First-principles data

Within r2SCAN, an Ag_Co center (12-fold site) in Co2Al5 (P6_3/mmc) (1 in 8) is found to have a near-Fermi-level density of states (DOS, window half-width ≈ 0.4 eV) of 0.279 states/eV per atom.
Within TPSS, Hf2Zr3NbN6 (P4mm) is found to have a near-Fermi-level density of states (DOS, window half-width ≈ 0.4 eV) of 0.340 states/eV per atom.
Within TM, TaWSe2Te2 (P3m1) is found to have a near-Fermi-level density of states (DOS, window half-width ≈ 0.4 eV) of 0.415 states/eV per atom.
U2Fe2Sn (P4/mbm) was studied in r2SCAN+SOC (remark: doubtful: the average over energy may be far from the value at the Fermi level itself, and can even change the other way), where its near-Fermi-level density of states (DOS, window half-width ≈ 0.4 eV) equals 1.357 states/eV per atom.
A neutral V_Ir center in Ru3Ir2Cu2Al3 (P-1) (30-atom cell) was studied in HSE06, where its near-Fermi-level density of states (DOS, window half-width ≈ 0.4 eV) equals 0.571 states/eV per atom.
Ni8SnAs2 (P-1) was studied in r2SCAN, where its near-Fermi-level density of states (DOS, window half-width ≈ 0.4 eV) equals 0.694 states/eV per atom.
A vanadium substitutional on tungsten (6-fold site) in W2Mo4C5Si (P3m1) (25% V) was studied in r2SCAN, where its near-Fermi-level density of states (DOS, window half-width ≈ 0.4 eV) equals 0.372 states/eV per atom.
A neutral Cu vacancy (site 5 of 7) in Cu14ZnSn (Amm2) (48-atom cell) was studied in HSE06, where its near-Fermi-level density of states (DOS, window half-width ≈ 0.4 eV) equals 0.233 states/eV per atom.
Within PBEsol, ordered Mg0.5Zn2.5Pd (C2/m) (remark: doubtful) is found to have a near-Fermi-level density of states (DOS, window half-width ≈ 0.4 eV) of 0.284 states/eV per atom.
Within r2SCAN+SOC, TcF2Cl2 (Cmmm) is found to have a near-Fermi-level density of states (DOS, window half-width ≈ 0.4 eV) of 0.816 states/eV per atom.
Within r2SCAN+SOC, TaNbCAs (P-3m1) is found to have a near-Fermi-level density of states (DOS, window half-width ≈ 0.4 eV) of 0.319 states/eV per atom.
Within HSE06, an Au_Cr center (site 2 of 2) in Cr2MoVO6 (R3) (1 in 8) is found to have a near-Fermi-level density of states (DOS, window half-width ≈ 0.4 eV) of 0.064 states/eV per atom, a spin polarisation in the vicinity of the Fermi level of -100 %, a total spin magnetic moment of the cell of 3 μ_B and a largest atomic spin magnetic moment of 2.556 μ_B.
Within HSEsol, HfTaAl4 (F-43m) is found to have a near-Fermi-level density of states (DOS, window half-width ≈ 0.4 eV) of 0.363 states/eV per atom.
Within SCAN+rVV10, Nb3Au (Pm-3n) is found to have a near-Fermi-level density of states (DOS, window half-width ≈ 0.4 eV) of 1.147 states/eV per atom.
ordered Ge1.5Si1.5C2 (Imm2) was studied in r2SCAN, where its near-Fermi-level density of states (DOS, window half-width ≈ 0.4 eV) equals 0.122 states/eV per atom.
Within AM05, a Te_S center (next to 3 Co and 1 S) in Co3CuS8 (R-3) (1 in 16) is found to have a near-Fermi-level density of states (DOS, window half-width ≈ 0.4 eV) of 0.570 states/eV per atom.